Calculated properties

c-Ge (Fd-3m) at a substitutional Al doping level of 8.1×10²⁰ cm⁻³ (atomic fraction 1.85%), periodic dopants in the neutral charge state, undoped r2SCAN lattice vectors, spin-orbit effects omitted, bottom of the conduction band taken at L; LAK on r²SCAN geometries (remark: not checked against measurements); EF depth below EV (undoped host in the RBA, same hole density p): 0.358 eV; rigid-band DOS at EF of the host at the same p-type carrier concentration: 3.8e+21 per eV per cm³
2H-MoS2 (P63/mmc) with Nb on 2% of the Mo sites (3.7×10²⁰ cm⁻³), bulk layered crystal, periodic array of neutral dopants, at the undoped r2SCAN+rVV10 lattice, no spin-orbit coupling; r²SCAN on r²SCAN+rVV10 geometries (remark: not checked against measurements); Fermi energy measured down from the top of the valence band in the dopant-free host with as many holes and a uniform neutralizing background: 0.240 eV
InP (F-43m) with Be on 3.7% of the In sites (7.3×10²⁰ cm⁻³), periodic array of neutral dopants, at the undoped r2SCAN+rVV10 lattice, no spin-orbit coupling; r2SCAN (remark: not checked against measurements); EF depth below EV (undoped host in the RBA, same hole density p): 0.196 eV; rigid-band DOS at EF of the host at the same p-type carrier concentration: 5.7e+21 per eV per cm³
c-Si (Fd-3m) at a substitutional B doping level of 7.7×10²⁰ cm⁻³ (atomic fraction 1.56%), neutral dopants arranged periodically, fixed undoped r2SCAN cell, without spin-orbit interaction; HSE06 on r²SCAN geometries (remark: not checked against measurements); Fermi level position below the valence band maximum: 0.257 eV; conduction band edge energy measured from the Fermi level: 1.360 eV
Cd-doped GaAs (F-43m, 3.4×10²⁰ cm⁻³, 1.56% of Ga sites substituted), neutral dopants arranged periodically, fixed undoped r2SCAN cell, without spin-orbit interaction; LAK on r²SCAN geometries (remark: not checked against measurements); Fermi level position below the valence band maximum: 0.132 eV; conduction band edge energy measured from the Fermi level: 1.492 eV
SiGe (F-43m) with B on 3.7% of the Ge sites (8.7×10²⁰ cm⁻³), ordered alloy, periodic array of neutral dopants, at the undoped r2SCAN lattice, no spin-orbit coupling; LAK on r²SCAN geometries (remark: not checked against measurements); Fermi level position below the valence band maximum: 0.314 eV; conduction band edge energy measured from the Fermi level: 1.399 eV
2H-MoSe2 (P63/mmc) substitutionally doped with tantalum to 5.0×10²⁰ cm⁻³ (3.12% of the molybdenum sites), ordered uncharged dopants in a bulk layered crystal, r2SCAN+rVV10-optimized lattice of the undoped material, spin-orbit effects ignored; r²SCAN on r²SCAN+rVV10 geometries (remark: not checked against measurements; the sampled k-points may miss some valleys); Fermi energy measured down from the top of the valence band in the dopant-free host with as many holes and a uniform neutralizing background: 0.239 eV
7.6×10²⁰ cm⁻³ Ga-doped SiC (polytype 3C, F-43m, Si-site dopant fraction 1.56%), neutral dopants arranged periodically, fixed undoped r2SCAN cell, without spin-orbit interaction; LAK on r²SCAN geometries (remark: not checked against measurements); Fermi level position below the valence band maximum: 0.091 eV; conduction band edge energy measured from the Fermi level: 2.161 eV
F-43m 3C-SiC with B impurities filling 6.25% of the Si sites (N_B = 3.0×10²¹ cm⁻³), neutral dopants arranged periodically, fixed undoped r2SCAN cell, without spin-orbit interaction; LAK on r²SCAN geometries (remark: not checked against measurements); Fermi level position below the valence band maximum: 0.262 eV; conduction band edge energy measured from the Fermi level: 2.391 eV
2H-WS2 (P63/mmc) substitutionally doped with niobium to 7.7×10²⁰ cm⁻³ (4.17% of the tungsten sites), ordered uncharged dopants in a bulk layered crystal, r2SCAN+rVV10-optimized lattice of the undoped material, spin-orbit effects ignored; LAK on r²SCAN+rVV10 geometries (remark: not checked against measurements); Fermi level position below the valence band maximum: 0.413 eV; conduction band edge energy measured from the Fermi level: 1.554 eV
c-Ge (Fd-3m) at a substitutional B doping level of 3.4×10²⁰ cm⁻³ (atomic fraction 0.781%), periodic dopants in the neutral charge state, undoped r2SCAN lattice vectors, spin-orbit effects omitted, bottom of the conduction band taken at L; LAK on r²SCAN geometries (remark: not checked against measurements); Fermi energy measured down from the top of the valence band in the dopant-free host with as many holes and a uniform neutralizing background: 0.208 eV
heavily B-doped Si3Ge (P-4m2) with 3.12% substitution on the Ge sublattice (3.8×10²⁰ cm⁻³), chemically ordered alloy, periodic neutral impurities, r2SCAN lattice of the undoped host, spin-orbit coupling neglected; LAK on r²SCAN geometries (remark: not checked against measurements); EF depth below EV (undoped host in the RBA, same hole density p): 0.182 eV; rigid-band DOS at EF of the host at the same p-type carrier concentration: 3.4e+21 per eV per cm³
SiGe (F-43m) with B on 1.56% of the Ge sites (3.7×10²⁰ cm⁻³), ordered alloy, periodic array of neutral dopants, at the undoped r2SCAN lattice, no spin-orbit coupling; r2SCAN (remark: not checked against measurements); Fermi level position below the valence band maximum: 0.188 eV; conduction band edge energy measured from the Fermi level: 0.952 eV
F-43m 3C-SiC with Ga impurities filling 3.12% of the Si sites (N_Ga = 1.5×10²¹ cm⁻³), neutral dopants arranged periodically, fixed undoped r2SCAN cell, without spin-orbit interaction; r2SCAN (remark: not checked against measurements); Fermi level position below the valence band maximum: 0.136 eV; conduction band edge energy measured from the Fermi level: 1.831 eV
aluminum-doped 4H-SiC (P6_3mc) containing 3.0×10²¹ cm⁻³ of substitutional Al_Si (6.25% of that sublattice), periodically repeated neutral dopants, h site coordinated by 4 C, r2SCAN lattice constants of the pristine host, site symmetry 3m, no SOC; TASK on r²SCAN geometries (remark: not checked against measurements; another form is close in energy, and other methods may prefer it; the Fermi level is uncertain); Fermi level position below the valence band maximum: 0.277 eV; conduction band edge energy measured from the Fermi level: 3.154 eV
2H-MoS2 (P63/mmc) with 12.5% of the Mo atoms replaced by Ta (2.3×10²¹ cm⁻³), ordered uncharged dopants in a bulk layered crystal, r2SCAN+rVV10-optimized lattice of the undoped material, spin-orbit effects ignored; TASK on r²SCAN+rVV10 geometries (remark: not checked against measurements); EF depth below EV (undoped host in the RBA, same hole density p): 0.741 eV; rigid-band DOS at EF of the host at the same p-type carrier concentration: 8.1e+21 per eV per cm³
2H-MoS2 (P63/mmc) with As on 2.08% of the S sites (7.7×10²⁰ cm⁻³), bulk layered crystal, periodic array of neutral dopants, at the undoped r2SCAN+rVV10 lattice, no spin-orbit coupling; r²SCAN on r²SCAN+rVV10 geometries (remark: not checked against measurements); Fermi level position below the valence band maximum: 0.361 eV; conduction band edge energy measured from the Fermi level: 1.333 eV